Computed values

PET-OMAD-S (machine-learned potential) gives SrLaCuS₃ (Cmcm) (+1.6% [010] uniaxial strain) an E_strain of 0.748 meV/atom and a uniaxial stress (tension positive) of 0.673 GPa.
r²SCAN gives Au₁₂Zn₃Cu (Im3̄m) (+2.4% equibiaxial strain in (001)) an E_strain of 3.950 meV/atom and an average of the two in-plane principal stresses (tension taken as positive) of 1.344 GPa.
r²SCAN gives ScBN2 (C2/m) (-2% uniaxial strain along [100]) an E_strain of 4.339 meV/atom and a uniaxial stress (tension positive) of -7.423 GPa.
PET-OMAD-S (machine-learned potential) gives BaIr2BAs (I4mm) (+1.8% shear strain between [110] and [001]) an E_strain of 0.786 meV/atom and a shear stress of 0.736 GPa.
SevenNet-0 (machine-learned potential) gives LaYFe₂CSi₂ (Cm) (-2.4% [010] uniaxial strain) an E_strain of 3.155 meV/atom and a uniaxial stress (tension positive) of -2.454 GPa.
r²SCAN predicts that Ag₁₅P₄S₁₆Cl₃ (I4̄3d) (+1.5% equibiaxial strain in (110)) (remark: doubtful: the cells may differ in a second way, such as a distortion that only some of them made, so their differences needn't come from the stated change) has an E_strain of 0.513 meV/atom and an average of the two in-plane principal stresses (tension taken as positive) of 0.527 GPa.
r²SCAN predicts that Cd₇Se₃Te₄ (R3m) (+3.6% [11̄00]/[0001] shear strain) has an E_strain of 1.685 meV/atom and a shear stress of 0.463 GPa.
r2SCAN+rVV10 predicts that ZnCN₂ (R3̄m) (-1% [11̄00] uniaxial strain) has an E_strain of 0.471 meV/atom and a uniaxial stress (tension positive) of -1.292 GPa.
CHGNet 0.3.0 (machine-learned potential) predicts that W2MoCo2Ni7 (C2/m) (-4.5% biaxial strain in the (010) plane, other dimensions held) has an E_strain of 87.90 meV/atom and an average of the two in-plane principal stresses (tension taken as positive) of -29.97 GPa.
LDA gives Cr₂FeGaN (P4/mmm) (+1.2% equibiaxial strain in (001)) an E_strain of 5.380 meV/atom and an average of the two in-plane principal stresses (tension taken as positive) of 6.757 GPa.
MEAM (force field) predicts that AlNi (C2/m) (+3% biaxial strain in the (001) plane) (remark: doubtful: it relaxed to a cell whose proportions differ from the given one's by over 8%) has an E_strain of 17.44 meV/atom and an average of the two in-plane principal stresses (tension taken as positive) of 6.679 GPa.
EAM (force field) gives Ti6MoFe (I4/mmm) (+2.25% uniaxial strain along [001], other dimensions held) an E_strain of 3.382 meV/atom and a uniaxial stress (tension positive) of 2.815 GPa.
PET-OMat-S (machine-learned potential) gives V₃Mn₄Si (R3̄m) (-1% [11̄00] uniaxial strain) an E_strain of 1.126 meV/atom and a uniaxial stress (tension positive) of -3.094 GPa.
GGA-PBEsol gives BaCo₆As₂ (P4/mmm) (+2.4% equibiaxial strain in (001)) (remark: doubtful) an E_strain of 3.257 meV/atom.
GGA-PBEsol predicts that Ti3AlN (Pm-3m) (+3% biaxial strain in the (111) plane) (remark: doubtful) has an E_strain of 17.12 meV/atom.
MACE-MPA-0 (machine-learned potential) predicts that Hg₃Zn₄Te₇ (R3m) (-4.5% biaxial strain in (0001), no Poisson relaxation) has an E_strain of 44.13 meV/atom and an average of the two in-plane principal stresses (tension taken as positive) of -5.322 GPa.
PET-OMAD-S (machine-learned potential) predicts that RbAlP (C2/m) (-1.6% uniaxial strain along [010]) has an E_strain of 1.195 meV/atom and a uniaxial stress (tension positive) of -0.971 GPa.
GFN1-xTB (tight binding) gives In₃PAs₂ (Imm2) (-0.8% equibiaxial strain in (001)) an E_strain of 0.614 meV/atom and an average of the two in-plane principal stresses (tension taken as positive) of -0.450 GPa.
HSE gives CuAl₈ (I4/mmm) (+2% equibiaxial strain in (001)) (remark: doubtful) an E_strain of 7.771 meV/atom.
GGA-PBEsol predicts that Cs₂LiRhF₆ (P3̄m1) (+1% [112̄0] uniaxial strain) has an E_strain of 0.177 meV/atom and a uniaxial stress (tension positive) of 0.344 GPa.
PET-OMat-S (machine-learned potential) gives BeCaO₂ (I4̄2d) (+0.5% equibiaxial strain in (001)) an E_strain of 0.340 meV/atom and an average of the two in-plane principal stresses (tension taken as positive) of 1.145 GPa.
r2SCAN+D3(BJ) predicts that InGa₄AlN₆ (P3) (uniaxial [0001] strain of -1.5%, laterally clamped) has an E_strain of 3.258 meV/atom and a uniaxial stress (tension positive) of -5.671 GPa.
HSE predicts that Cd2InVAs4 (I-4) (+1.5% biaxial strain in the (001) plane, other dimensions held) has an E_strain of 4.733 meV/atom and an average of the two in-plane principal stresses (tension taken as positive) of 1.855 GPa.
SevenNet-0 (machine-learned potential) predicts that TiMnO₄ (P2₁/c) (+2% equibiaxial strain in (001)) has an E_strain of 6.560 meV/atom and an average of the two in-plane principal stresses (tension taken as positive) of 4.942 GPa.